Calculated properties

Compound	System	Theory	Remark	Result
the aqueous cleavage of the Si-O bond of Si(CH3)(OH)2-OSiH3 (a cluster model of a low-k organosilicate) by two HF	3 further explicit waters, etchant at 1 mol/L, its parts already together, associative path	r2SCAN-D4/SMD//B3LYP-D4	this method missed its lab check	Gibbs energy of the reactant complex relative to the separated reactants (25 °C) 14.5 kJ/mol
aqueous cleavage of the Si-O bond of Si(OH)3-OPO(OH)2 (a cluster model of phosphosilicate glass) by HF2⁻ with NH4⁺	3 additional explicit water molecules, 1 M preassociated etchant, associative pathway	ωB97M-V/C-PCM//B3LYP-D4	this method missed its lab check	Gibbs energy of the reactant complex relative to the separated reactants (25 °C) -20.2 kJ/mol; Gibbs energy of the first transition state relative to the separated reactants (Si-F forms and 2 H transfers, 25 °C) 15.1 kJ/mol; Gibbs energy of the intermediate relative to the separated reactants (adduct, 25 °C) -27.2 kJ/mol; Gibbs energy of the second transition state relative to the separated reactants (Si-O breaks and H transfer, 25 °C) -12.4 kJ/mol; Gibbs energy of the product complex relative to the separated reactants (25 °C) -34.8 kJ/mol
rupture of the Ge–H bond on acid (H3O⁺) hydrolysis of GeH3-H in water	3 more waters included explicitly, 1 mol dm⁻³ etchant, proceeds directly with no adduct	ωB97M-V/SMD//B3LYP-D4	this method missed its lab check	Gibbs energy of the reactant complex relative to the separated reactants (25 °C) 31.9 kJ/mol; Gibbs energy of the transition state relative to the separated reactants (Ge-O forms, Ge-H breaks and 2 H transfers, 25 °C) 144.4 kJ/mol; Gibbs energy of the product complex relative to the separated reactants (25 °C) 24.4 kJ/mol
the aqueous cleavage of the Zr-O bond of Zr(OH)2F-OZr(OH)3 (a cluster model of ZrO2) by H3PO4	3 further explicit waters, etchant at 1 mol/L, a path on which the metal first binds the new group	LC-ωPBE-D3(BJ)/SMD//B3LYP-D4	this method missed its lab check; includes the metal's uptake of water; the metal may hold too few waters; forms with a further bridge, which can be much lower, were left out	Gibbs energy of the reactant complex relative to the separated reactants (25 °C) -91.5 kJ/mol; Gibbs energy of the first transition state relative to the separated reactants (Zr-O forms, 25 °C) -89.4 kJ/mol; Gibbs energy of the first intermediate relative to the separated reactants (with the bond whole and a new group other than water on the metal, 25 °C) -130.1 kJ/mol; Gibbs energy of the second transition state relative to the separated reactants (H transfer, 25 °C) -114.1 kJ/mol; Gibbs energy of the second intermediate relative to the separated reactants (with the bond whole and a new group other than water on the metal, 25 °C) -123.6 kJ/mol; Gibbs energy of the third transition state relative to the separated reactants (Zr-O breaks, 25 °C) -91.5 kJ/mol
H3O⁺-assisted hydrolysis of Y(OH)F(H2O)–OY(OH)2(H2O) (a cluster mimicking Y2O3) at the Y–O bond in water	reactants plus 3 explicit H2O, etchant conc. 1 M, hydrolysis route	PBE0-D3(BJ)/SMD//B3LYP-D4	this method missed its lab check; includes the metal's uptake of water; the metal may hold too few waters; forms with a further bridge, which can be much lower, were left out	Gibbs energy of the reactant complex relative to the separated reactants (25 °C) -114.9 kJ/mol; Gibbs energy of the transition state relative to the separated reactants (Y-O breaks, 25 °C) -74.6 kJ/mol; Gibbs energy of the product complex relative to the separated reactants (25 °C) -91.4 kJ/mol
In–P bond cleavage in In(OH)2(H2O)-PH2 (a cluster model of InP) by OH⁻ in aqueous solution	reactants plus 6 explicit H2O, etchant conc. 1 M, hydrolysis route	LC-ωPBE-D3(BJ)/SMD//B3LYP-D4	this method missed its lab check; includes the metal's uptake of water; the metal may hold too few waters	Gibbs energy of the reactant complex relative to the separated reactants (25 °C) -46.4 kJ/mol; Gibbs energy of the first transition state relative to the separated reactants (In-P breaks, 25 °C) 54.0 kJ/mol; Gibbs energy of the intermediate relative to the separated reactants (with the bond broken and no new group other than water on the metal, 25 °C) 45.8 kJ/mol; Gibbs energy of the second transition state relative to the separated reactants (H transfer, 25 °C) 47.1 kJ/mol; Gibbs energy of the product complex relative to the separated reactants (25 °C) -20.9 kJ/mol
the aqueous cleavage of the Hf-O bond of Hf(OSiH3)2(OH)-OSiH3 (a cluster model of a silicate of Hf) by HF	3 further explicit waters, etchant at 1 mol/L, a path on which the metal first binds the new group	ωB97M-V/C-PCM//B3LYP-D4	this method missed its lab check; includes the metal's uptake of water; the metal may hold too few waters; forms with a further bridge, which can be much lower, were left out	Gibbs energy of the reactant complex relative to the separated reactants (25 °C) -69.6 kJ/mol; Gibbs energy of the first transition state relative to the separated reactants (Hf-F forms, 25 °C) -27.1 kJ/mol; Gibbs energy of the first intermediate relative to the separated reactants (with the bond whole and a new group other than water on the metal, 25 °C) -105.4 kJ/mol; Gibbs energy of the second transition state relative to the separated reactants (3 H transfers, 25 °C) -67.0 kJ/mol; Gibbs energy of the second intermediate relative to the separated reactants (with the bond whole and a new group other than water on the metal, 25 °C) -76.8 kJ/mol; Gibbs energy of the third transition state relative to the separated reactants (Hf-O breaks, 25 °C) -43.3 kJ/mol
aqueous Si-Si bond oxidation reaction SiHF2-SiH3 + H2SO5 (cluster model of silicon)	+3 explicit H2O, [preassociated etchant] = 1 M, stepwise oxidation	r2SCAN-D4/SMD//B3LYP-D4	this method missed its lab check	Gibbs energy of the reactant complex relative to the separated reactants (25 °C) 26.5 kJ/mol; Gibbs energy of the intermediate relative to the separated reactants (adduct, 25 °C) 39.0 kJ/mol; Gibbs energy of the second transition state relative to the separated reactants (Si-O forms, Si-Si breaks, O-O breaks and H transfer, 25 °C) 35.9 kJ/mol; Gibbs energy of the product complex relative to the separated reactants (25 °C) -514.8 kJ/mol
aqueous-phase Hf–N bond scission by F⁻ in the model cluster Hf(OH)3-NH2 for the oxidised surface of hafnium nitride	plus 3 explicit H2O, etchant conc. 1 M, route beginning with attachment of the incoming group to the metal	DLPNO-CCSD(T)/CBS//B3LYP-D4 plus ωB97M-V/SMD solvation	this method missed its lab check; includes the metal's uptake of water; the metal may hold too few waters	Gibbs energy of the reactant complex relative to the separated reactants (25 °C) -94.5 kJ/mol; Gibbs energy of the first transition state relative to the separated reactants (Hf-F forms, 25 °C) -63.2 kJ/mol; Gibbs energy of the intermediate relative to the separated reactants (with the bond whole and a new group other than water on the metal, 25 °C) -135.8 kJ/mol; Gibbs energy of the second transition state relative to the separated reactants (Hf-N breaks, 25 °C) -87.1 kJ/mol; Gibbs energy of the product complex relative to the separated reactants (25 °C) -114.3 kJ/mol
OH⁻-induced rupture of the Ge–Ge bond in the model germanium cluster Ge(GeH3)3-GeH3 in water with N(CH3)4⁺ present	3 extra explicit H2O, [preassociated etchant] = 1 M, direct route, no adduct	ωB97M-V/SMD//B3LYP-D4	this method missed its lab check	Gibbs energy of the reactant complex relative to the separated reactants (25 °C) 20.4 kJ/mol; Gibbs energy of the intermediate relative to the separated reactants (with the bond broken and a new group on the center, 25 °C) 83.7 kJ/mol; Gibbs energy of the second transition state relative to the separated reactants (H transfer, 25 °C) 110.1 kJ/mol; Gibbs energy of the product complex relative to the separated reactants (25 °C) 40.2 kJ/mol
Si-H bond oxidation by HO2⁻ in water (Si cluster model Si(SiH3)3-H)	1 extra explicit H2O, 1 M etchant, multistep oxidation	r2SCAN-D4/SMD//B3LYP-D4	this method missed its lab check; with so few waters the separated reactants lie too high, so the etchant seems too reactive	Gibbs energy of the reactant complex relative to the separated reactants (25 °C) 27.5 kJ/mol; Gibbs energy of the intermediate relative to the separated reactants (adduct, 25 °C) 9.4 kJ/mol; Gibbs energy of the second transition state relative to the separated reactants (H-O forms, Si-H breaks and O-O breaks, 25 °C) 33.1 kJ/mol; Gibbs energy of the product complex relative to the separated reactants (25 °C) -410.5 kJ/mol
the aqueous cleavage of the Al-N bond of Al(OH)2(H2O)-NHAl(OH)2(H2O) (a cluster model of AlN) by HBr	3 further explicit waters, etchant at 1 mol/L, its parts already together, a path on which the metal first binds the new group	ωB97M-V/C-PCM//B3LYP-D4	this method missed its lab check; includes the metal's uptake of water; the metal may hold too few waters; forms with a further bridge, which can be much lower, were left out	Gibbs energy of the reactant complex relative to the separated reactants (25 °C) -65.7 kJ/mol; Gibbs energy of the first transition state relative to the separated reactants (Al-Br forms, 25 °C) -28.1 kJ/mol; Gibbs energy of the intermediate relative to the separated reactants (with the bond whole and a new group other than water on the metal, 25 °C) -41.5 kJ/mol; Gibbs energy of the second transition state relative to the separated reactants (Al-N breaks, 25 °C) 15.5 kJ/mol; Gibbs energy of the product complex relative to the separated reactants (25 °C) -73.8 kJ/mol
aqueous cleavage of the Zn-O bond of Zn(OH)(H2O)2-OSn(OH)3 (a cluster model of an oxide of In, Ga, Zn or Sn, such as IGZO or ITO) by HF with H3O⁺	extra explicit H2O: 3, etchant: 1 mol/L, preassociated, pathway: metal binds incoming ligand first	LC-ωPBE-D3(BJ)/SMD//B3LYP-D4	this method missed its lab check; includes the metal's uptake of water; the metal may hold too few waters; forms with a further bridge, which can be much lower, were left out	Gibbs energy of the reactant complex relative to the separated reactants (25 °C) -151.5 kJ/mol; Gibbs energy of the first transition state relative to the separated reactants (Zn-F forms, 25 °C) -142.5 kJ/mol; Gibbs energy of the first intermediate relative to the separated reactants (with the bond whole and a new group other than water on the metal, 25 °C) -154.2 kJ/mol; Gibbs energy of the third transition state relative to the separated reactants (Zn-O breaks, 25 °C) -124.4 kJ/mol
aqueous cleavage of the Si-O bond of Si(OH)3-OB(OH)3⁻ (a cluster model of borosilicate glass) by OH⁻ with N(CH3)4⁺	3 additional explicit water molecules, 1 M preassociated etchant, associative pathway	PBE0-D3(BJ)/SMD//B3LYP-D4	this method missed its lab check	Gibbs energy of the reactant complex relative to the separated reactants (25 °C) -14.5 kJ/mol; Gibbs energy of the first transition state relative to the separated reactants (Si-O forms and H transfer, 25 °C) 59.2 kJ/mol; Gibbs energy of the intermediate relative to the separated reactants (adduct, 25 °C) 39.6 kJ/mol; Gibbs energy of the second transition state relative to the separated reactants (Si-O breaks and H transfer, 25 °C) 46.6 kJ/mol; Gibbs energy of the product complex relative to the separated reactants (25 °C) -6.7 kJ/mol
aqueous cleavage of the Ge-Si bond of Ge(OH)-Si at a corner of a ten-atom cage cut from silicon and capped with H, as on a (111) face, with Si elsewhere (a cluster model of SiGe) by OH⁻	associative attack at 1 molar etchant, with 3 more water molecules included explicitly	r2SCAN-D4/SMD//B3LYP-D4	this method missed its lab check	Gibbs energy of the reactant complex relative to the separated reactants (25 °C) -2.1 kJ/mol; Gibbs energy of the first transition state relative to the separated reactants (Ge-O forms, 25 °C) 57.8 kJ/mol; Gibbs energy of the first intermediate relative to the separated reactants (adduct, 25 °C) 52.4 kJ/mol; Gibbs energy of the second intermediate relative to the separated reactants (with the bond broken and a new group on the center, 25 °C) 67.6 kJ/mol; Gibbs energy of the third transition state relative to the separated reactants (H transfer, 25 °C) 80.7 kJ/mol; Gibbs energy of the product complex relative to the separated reactants (25 °C) 9.1 kJ/mol
Si-H bond breaking of SiH2(CH3)-H, modeling H-rich SiC or SiCO, by HF2⁻ in aqueous medium	associative attack at 1 molar etchant, with 3 more water molecules included explicitly	r2SCAN-D4/SMD//B3LYP-D4	this method missed its lab check	Gibbs energy of the reactant complex relative to the separated reactants (25 °C) 27.0 kJ/mol; Gibbs energy of the first transition state relative to the separated reactants (Si-F forms, 25 °C) 79.5 kJ/mol; Gibbs energy of the intermediate relative to the separated reactants (adduct, 25 °C) 73.6 kJ/mol; Gibbs energy of the product complex relative to the separated reactants (25 °C) -52.9 kJ/mol
the aqueous cleavage of the Si-Si bond of Si(SiH3)F2-SiH3 (a cluster model of silicon) by F⁻	2 further explicit waters, etchant at 1 mol/L, associative path	ωB97M-V/C-PCM//B3LYP-D4	this method missed its lab check	Gibbs energy of the reactant complex relative to the separated reactants (25 °C) 16.3 kJ/mol; Gibbs energy of the first transition state relative to the separated reactants (Si-F forms, 25 °C) 23.5 kJ/mol; Gibbs energy of the first intermediate relative to the separated reactants (adduct, 25 °C) -29.8 kJ/mol; Gibbs energy of the second transition state relative to the separated reactants (Si-O forms and Si-Si breaks, 25 °C) 23.4 kJ/mol; Gibbs energy of the second intermediate relative to the separated reactants (with the bond broken and a new group on the center, 25 °C) 19.2 kJ/mol; Gibbs energy of the third transition state relative to the separated reactants (2 H transfers, 25 °C) 19.4 kJ/mol
Si–N bond rupture upon H3PO4 attack on the silicon nitride model compound Si(NH2)2(OH)-NHSiH3 in aqueous media	associative attack at 1 molar etchant, with 4 more water molecules included explicitly	PBE0-D3(BJ)/SMD//B3LYP-D4	this method missed its lab check	Gibbs energy of the reactant complex relative to the separated reactants (25 °C) -12.0 kJ/mol; Gibbs energy of the first intermediate relative to the separated reactants (adduct, 25 °C) -41.1 kJ/mol; Gibbs energy of the second transition state relative to the separated reactants (3 H transfers, 25 °C) -32.4 kJ/mol; Gibbs energy of the second intermediate relative to the separated reactants (adduct, 25 °C) -66.5 kJ/mol; Gibbs energy of the third transition state relative to the separated reactants (Si-O forms, 25 °C) -30.6 kJ/mol; Gibbs energy of the third intermediate relative to the separated reactants (adduct, 25 °C) -32.2 kJ/mol
the aqueous cleavage of the Si-H bond of Si(SiH3)F2-H (a cluster model of silicon) by acid hydrolysis with H3O⁺	3 further explicit waters, etchant at 1 mol/L, associative path	PBE0-D3(BJ)/SMD//B3LYP-D4	this method missed its lab check; probably too high, as the hydronium must stay beside the bond	Gibbs energy of the reactant complex relative to the separated reactants (25 °C) 34.0 kJ/mol; Gibbs energy of the first intermediate relative to the separated reactants (adduct, 25 °C) 52.0 kJ/mol; Gibbs energy of the second intermediate relative to the separated reactants (adduct, 25 °C) 70.3 kJ/mol; Gibbs energy of the third transition state relative to the separated reactants (Si-H breaks and H transfer, 25 °C) 90.8 kJ/mol; Gibbs energy of the product complex relative to the separated reactants (25 °C) -46.6 kJ/mol
Sc-O bond cleavage of the Sc silicate cluster model Sc(OH)2(H2O)-OSi(OH)3 by acid hydrolysis with H3O⁺ in water	reactants plus 3 explicit H2O, etchant conc. 1 M, hydrolysis route	ωB97M-V/C-PCM//B3LYP-D4	this method missed its lab check; includes the metal's uptake of water; the metal may hold too few waters; forms with a further bridge, which can be much lower, were left out	Gibbs energy of the reactant complex relative to the separated reactants (25 °C) -99.5 kJ/mol; Gibbs energy of the transition state relative to the separated reactants (Sc-O breaks, 25 °C) -35.0 kJ/mol; Gibbs energy of the product complex relative to the separated reactants (25 °C) -78.9 kJ/mol
Si-C bond-breaking step in the aqueous etch of Si(OH)2F-CH3 (low-k organosilicate glass cluster model) by two HF	3 additional explicit water molecules, 1 M preassociated etchant, associative pathway	LC-ωPBE-D3(BJ)/SMD//B3LYP-D4	this method missed its lab check	Gibbs energy of the reactant complex relative to the separated reactants (25 °C) 20.7 kJ/mol; Gibbs energy of the first transition state relative to the separated reactants (Si-F forms, 25 °C) 62.0 kJ/mol; Gibbs energy of the first intermediate relative to the separated reactants (adduct, 25 °C) 43.9 kJ/mol; Gibbs energy of the second transition state relative to the separated reactants (Si-F forms and 2 H transfers, 25 °C) 100.2 kJ/mol; Gibbs energy of the second intermediate relative to the separated reactants (adduct, 25 °C) 35.8 kJ/mol; Gibbs energy of the third transition state relative to the separated reactants (Si-C breaks and H transfer, 25 °C) 144.7 kJ/mol
aqueous Si-Si bond oxidation reaction SiH2(SiH3)-SiH3 + H2O2 (cluster model of silicon)	multistep oxidation in 1 M etchant with 2 extra explicit solvent waters	DLPNO-CCSD(T)/CBS//B3LYP-D4 plus ωB97M-V/SMD solvation	this method missed its lab check	Gibbs energy of the reactant complex relative to the separated reactants (25 °C) 26.6 kJ/mol; Gibbs energy of the first transition state relative to the separated reactants (Si-O forms, 25 °C) 129.1 kJ/mol; Gibbs energy of the intermediate relative to the separated reactants (with the bond whole, 25 °C) 122.2 kJ/mol; Gibbs energy of the second transition state relative to the separated reactants (Si-O forms, Si-Si breaks and O-O breaks, 25 °C) 124.1 kJ/mol; Gibbs energy of the product complex relative to the separated reactants (25 °C) -473.5 kJ/mol
the aqueous cleavage of the Si-O bond of Si(CH3)2-O in the ring Si(CH3)2O(SiH2O) (a cluster model of a low-k organosilicate) by H3PO4	3 further explicit waters, etchant at 1 mol/L, associative path	ωB97M-V/SMD//B3LYP-D4	this method missed its lab check	Gibbs energy of the reactant complex relative to the separated reactants (25 °C) 28.5 kJ/mol; Gibbs energy of the first transition state relative to the separated reactants (Si-O forms, 25 °C) 32.8 kJ/mol; Gibbs energy of the first intermediate relative to the separated reactants (adduct, 25 °C) 29.7 kJ/mol; Gibbs energy of the second intermediate relative to the separated reactants (adduct, 25 °C) 47.1 kJ/mol; Gibbs energy of the third transition state relative to the separated reactants (Si-O breaks, 25 °C) 53.3 kJ/mol; Gibbs energy of the product complex relative to the separated reactants (25 °C) -84.2 kJ/mol
wet-etch step in which aqueous F⁻ together with NH4⁺ breaks the Si-Ge bond of Si(GeH3)3-GeH3 (cluster model for SiGe)	3 additional explicit water molecules, 1 M preassociated etchant, associative pathway	r2SCAN-D4/SMD//B3LYP-D4	this method missed its lab check	Gibbs energy of the reactant complex relative to the separated reactants (25 °C) 27.6 kJ/mol; Gibbs energy of the first transition state relative to the separated reactants (Si-F forms, 25 °C) 82.9 kJ/mol; Gibbs energy of the first intermediate relative to the separated reactants (adduct, 25 °C) 67.8 kJ/mol; Gibbs energy of the second transition state relative to the separated reactants (Si-Ge breaks, 25 °C) 101.0 kJ/mol; Gibbs energy of the second intermediate relative to the separated reactants (with the bond broken and a new group on the center, 25 °C) 94.6 kJ/mol; Gibbs energy of the third transition state relative to the separated reactants (2 H transfers, 25 °C) 115.2 kJ/mol